Calculated properties

GGA-PBEsol gives MgPbSSe [P-6m2, No. 187] ((0001) biaxial strain, ε = -0.8%) a calculated smallest direct gap of 0.970 eV. SCAN+rVV10 gives Ga2Al3As5 (gallium aluminum arsenide) [Cm, No. 8] (remark: doubtful) a mean electron mass of 0.10 m_e. GFN1-xTB (tight binding) predicts that platinum monosulfide (PtS) [P42/m, No. 84] (under +0.75% shear between [100] and [001]) has a mean electron mass of 0.48 m_e. r2SCAN+SOC predicts that La6InGa2 intermetallic [P-62m, No. 189] has a volume of 31.5 Å³/atom. HSE predicts that Eu3SnZnTe5 (europium tin zinc telluride) [R3m, No. 160] (P = 2 GPa) has a largest spin moment on one atom of 6.958 μB. r²SCAN predicts that Cs2CdClI3 [Immm] has an energy of formation of -1.58 eV/atom. rev-vdW-DF2 gives SiCl3 [R-3, No. 148] (biaxially strained by -2.4% in the (0001) plane, cell otherwise fixed) an energy relative to the unstrained cell of 3.520 meV/atom and a mean in-plane stress, positive in tension of -0.713 GPa. r²SCAN gives Bi2RuFeO6 [Cm] a lattice constant a of 5.769 Å, a lattice constant b of 5.655 Å, a lattice constant c of 8.082 Å, a density of 8.453 g/cm³, a mean distance to the nearest neighbour of 2.019 Å and a β of the conventional cell of 91.57 °. GGA-PBEsol predicts that Ba2SeH2 [I4/mmm, No. 139] (+1.6% uniaxial deformation along [100]) has an energy relative to the unstrained cell of 1.207 meV/atom and a uniaxial stress, positive in tension of 1.121 GPa. r²SCAN gives MnNi5Cu6 intermetallic [Immm, No. 71] (remark: doubtful) an energy of formation of 0.03 eV/atom. r²SCAN gives TiIrCuAl5 [P3m1] (+3% biaxial strain in the (0001) plane) a lattice constant a of 4.326 Å, a lattice constant c of 7.788 Å, a density of 5.770 g/cm³, a mean distance to the nearest neighbour of 2.541 Å, a shortest distance from Ir to its first shell of neighbours of 2.517 Å and a longest distance from Ir to its first shell of neighbours of 2.908 Å. r²SCAN gives In3Al2Sb4As [Imm2, No. 44] a shear modulus (Hill average) of 27.14 GPa, a Young's modulus (Hill average) of 69.18 GPa, a Poisson's ratio (Hill average) of 0.274, a Vickers hardness (empirical estimate) of 4.098 GPa and a longitudinal speed of sound in a polycrystal of 4.142 km/s. LAK predicts that Rb2InBiBr6 (rubidium indium bismuth bromide) [Fm-3m, No. 225] (remark: doubtful: it includes the strain energy of another functional's geometry) has an energy of formation of -1.42 eV/atom. GGA-PBEsol gives Fe2PtPdNi2 [P4/mmm] a density of states within about 0.2 eV of the Fermi level of 1.121 states/eV per atom, a spin polarisation near the Fermi level of -60.37 %, a shear modulus (Hill average) of 88.75 GPa, a Young's modulus (Hill average) of 234.6 GPa, an elastic constant C11 of 377.4 GPa and an elastic constant C12 of 105.7 GPa. MACE-MPA-0 (machine-learned potential) predicts that Nb3Co4Ge2Si2 [Immm, No. 71] (remark: without LO-TO splitting) has a top optical phonon of 427 cm-1. TASK gives palmierite-type Ba3Nb2O8 [R-3m] (remark: doubtful) a mean electron mass of 1.55 m_e.